Compound; System; Method; Remark; Result
near-interface O vacancy in Al₂O₃/Al₀.₂₅Ga₀.₇₅N(0001); amorphous Al₂O₃ on Al₀.₂₅Ga₀.₇₅N(0001̄) (N face), interface no. 2, 1.1 Å from the interface into the Al₂O₃; TASK; "one site in one model; a metastable level in HSE06; a nearby site is lower; a lower state of another sort isn't counted; the defect moves or rebonds away from this site; a lower structure may be missing; the same calculation in HSE06 missed its lab check"; (+2/+1) charge transition level above the VBM of Al₀.₂₅Ga₀.₇₅N 1.03 eV
N vacancy near the Si₃N₄/polar-Al₀.₂₅Ga₀.₇₅N interfaces; 1.2 Å into the amorphous Si3N4 from interface 1, the metal face, (0001), of Al0.25Ga0.75N against Si3N4, at a site bonded to 1 Ga + 2 Si; TASK; "one site in one model; one charge is only metastable; the glass itself may hold the carrier; the same calculation in HSE06 missed its lab check"; "(+3/+1) charge transition level above the VBM of Al₀.₂₅Ga₀.₇₅N 0.48 eV; (+2/+1) charge transition level above the VBM of Al₀.₂₅Ga₀.₇₅N 0.15 eV"